First-principles data

Q: What does transition-state theory on ωB97M-V//r²SCAN+rVV10 give for the reaction Ru(tmm)(CO)3 → Ru(tmm)(CO)2* + CO (Ru(tmm)(CO)3 = tricarbonyl(trimethylenemethane)ruthenium) at a full inhibitor layer of (tert-butyl)(dimethylamino)dimethylsilane (bound by SiMe2(tBu)(NMe2) + H* → SiC6H15* + C2H7N; 2.1 per nm²) on a-SiO₂ (4.1 OH/nm²) (surface cell area 1.45 nm², p = 10 Pa) (remark: not checked against measurements; from a constrained structure, not a true saddle; one patch of a glass that a learned potential made; the slab has a lower form; with estimated vibrations)?
A: The Arrhenius activation energy of the reaction from the adsorbed state (250 °C) is 1.86 eV, the log10 of the rate constant of the reaction from the adsorbed state in s⁻¹ (250 °C) is -6.0, the log10 of the reverse rate constant in s⁻¹ (250 °C) is 12.5 and the log10 of the reaction probability per collision (250 °C) is -17.6.

Task: estimate the transition-state theory on HSE06-D3(BJ)//r²SCAN+rVV10 result for the reaction [C4H10O3P]H* + Hf(NEtMe)4 → [C4H10O3P]Hf(NEtMe)3* + HNEtMe (Hf(NEtMe)4 = tetrakis(ethylmethylamido)hafnium) at a full inhibitor layer of butylphosphonic acid (bound by BuPO3H2 + OH* → PC4H10O3* + H2O; 3.3 per nm²) on a-HfO₂ (6.7 OH/nm²) (surface cell area 1.19 nm², p = 10 Pa) (remark: not checked against measurements; from a constrained structure, not a true saddle; one patch of a glass that a learned potential made; with estimated vibrations).
Answer: Arrhenius activation energy of the reaction from the adsorbed state (250 °C) 0.51 eV, log10 of the rate constant of the reaction from the adsorbed state in s⁻¹ (250 °C) 4.5, log10 of the reverse rate constant in s⁻¹ (250 °C) 2.7 and log10 of the reaction probability per collision (250 °C) -9.1

Task: estimate the transition-state theory on optB88-vdW//r²SCAN+rVV10 result for the reaction N-H* + TiBr4 → N-TiBr3* + HBr on a-Si₃N₄ with an areal density of 4.3 per nm² for NH₂ and 4.3 per nm² for NH (surface cell area 1.16 nm², p = 10 Pa) (remark: r2SCAN+rVV10 missed its lab check on sticking probabilities; includes a surface proton's move; its edge-sharing tetrahedra may be unusually reactive; one patch of a glass that a learned potential made; the saddle may be that of another motion; the slab has a lower form).
Answer: Arrhenius activation energy of the reaction from the adsorbed state (250 °C) 1.03 eV and log10 of the rate constant of the reaction from the adsorbed state in s⁻¹ (250 °C) 3.1

Q: What does transition-state theory on ωB97M-V//r²SCAN+rVV10 give for the reaction C4H12NOSi* + H2 → C4H13NOSi + H* at a full inhibitor layer of bis(dimethylamino)dimethylsilane (bound by SiMe2(NMe2)2 + H* → SiC4H12N* + C2H7N; 1.8 per nm²) on a-Al₂O₃ (7.2 OH/nm²) (surface cell area 1.11 nm², p = 10 Pa) (remark: r2SCAN+rVV10 missed its lab check on layers' densities and losses; an unconfirmed saddle; one patch of a glass that a learned potential made; the slab has a lower form; with estimated vibrations)?
A: The Arrhenius activation energy of the reaction from the adsorbed state (250 °C) is 1.91 eV, the log10 of the rate constant of the reaction from the adsorbed state in s⁻¹ (250 °C) is -5.3 and the log10 of the reaction probability per collision (250 °C) is -20.1.

Q: What does transition-state theory on r²SCAN+rVV10 give for the reaction Ru(EtCp)(NC4H4) → C11H12NRu* + H* (by C-H scission; Ru(EtCp)(NC4H4) = (ethylcyclopentadienyl)(pyrrolyl)ruthenium) at a full inhibitor layer of aniline (bound by aniline → C6H6N* + ½ H2; 1.9 per nm²) on bare Ru(0001) slab (surface cell area 1.57 nm², p = 10 Pa) (remark: not checked against measurements; a spectator ligand has slipped on or left its metal; the inhibitors move aside, over an unknown barrier; with estimated vibrations)?
A: The Arrhenius activation energy of the reaction from the adsorbed state (250 °C) is 0.72 eV, the log10 of the prefactor of the reaction from the adsorbed state in s⁻¹ (250 °C) is 13.1, the log10 of the rate constant of the reaction from the adsorbed state in s⁻¹ (250 °C) is 6.1 and the log10 of the reaction probability per collision (250 °C) is 0.0.

Q: What does transition-state theory on optB88-vdW//r²SCAN+rVV10 give for the reaction [C5H4N]* + HfCp2Me2 → Me* + [C5H4N]Hf(C5H5)2Me* (HfCp2Me2 = bis(cyclopentadienyl)dimethylhafnium) at a full inhibitor layer of pyridine (bound by pyridine → C5H4N* + ½ H2; 4.7 per nm²), less one molecule per cell, on bare W(110) slab (surface cell area 1.48 nm², p = 10 Pa) (remark: not checked against measurements; from a constrained structure, not a true saddle; with estimated vibrations)?
A: The Arrhenius activation energy of the reaction from the adsorbed state (250 °C) is 2.06 eV, the log10 of the rate constant of the reaction from the adsorbed state in s⁻¹ (250 °C) is -9.8, the log10 of the reverse rate constant in s⁻¹ (250 °C) is 2.7 and the log10 of the forward rate per site in s⁻¹, ignoring the reverse reaction (250 °C) is -13.9.

Q: What does transition-state theory on r²SCAN+rVV10 give for the reaction O-H* + HfCl4 → O-HfCl3* + HCl on amorphous MoO3 with 4.1 OH per nm² (a model of molybdenum's native oxide) (1.46 nm² cell, gas at 10 Pa) (remark: this method missed its lab check on sticking probabilities; one patch of a glass that a learned potential made)?
A: The Arrhenius activation energy of the reaction from the adsorbed state (250 °C) is 0.34 eV, the log10 of the prefactor of the reaction from the adsorbed state in s⁻¹ (250 °C) is 12.6, the log10 of the rate constant of the reaction from the adsorbed state in s⁻¹ (250 °C) is 9.3, the log10 of the reverse rate constant in s⁻¹ (250 °C) is 11.7 and the log10 of the reaction probability per collision (250 °C) is -0.1.

Q: What does transition-state theory on rev-vdW-DF2//r²SCAN+rVV10 give for the reaction [C4H9S]* + Hf(NMe2)4 → NMe2* + [C4H9S]Hf(NMe2)3 (Hf(NMe2)4 = tetrakis(dimethylamido)hafnium) at a full inhibitor layer of butanethiol (bound by BuSH → C4H9S* + ½ H2; 5.6 per nm²) on bare Cu(110) slab (surface cell area 1.08 nm², p = 10 Pa) (remark: not checked against measurements; a structure isn't fully relaxed; a surface atom is drawn up, over an unknown barrier; an inhibitor lifts off the surface, over an unknown barrier; from a constrained structure, not a true saddle; includes a rearrangement of the surface; the top may be a constrained point on the way into the layer; with estimated vibrations)?
A: The Arrhenius activation energy of the reaction from the adsorbed state (250 °C) is 2.48 eV, the log10 of the rate constant of the reaction from the adsorbed state in s⁻¹ (250 °C) is -14.0 and the log10 of the reaction probability per collision (250 °C) is -29.7.